{"formula": "trigonal PbI₂", "sg": "P-3m1", "xc": "an optimally tuned hybrid (PBE-based)", "optimally tuned short-range exact-exchange fraction [%]": 34.6, "quadratic spread of the Wannier function used to tune the functional [Å²]": 3.51}
{"formula": "cubic RhZrSb", "sg": "F-43m", "xc": "an optimally tuned hybrid (PBE-based)", "optimally tuned short-range exact-exchange fraction [%]": 15.9, "quadratic spread of the Wannier function used to tune the functional [Å²]": 4.74}
{"formula": "tetragonal ZnSr₂O₂Cl₂", "sg": "I4/mmm", "xc": "an optimally tuned hybrid (PBE-based)", "optimally tuned short-range exact-exchange fraction [%]": 24.5, "quadratic spread of the Wannier function used to tune the functional [Å²]": 1.31}
{"formula": "cubic GaBa₂SbO₆", "sg": "Fm-3m", "xc": "an optimally tuned hybrid (PBE-based)", "optimally tuned short-range exact-exchange fraction [%]": 24.9, "quadratic spread of the Wannier function used to tune the functional [Å²]": 0.95}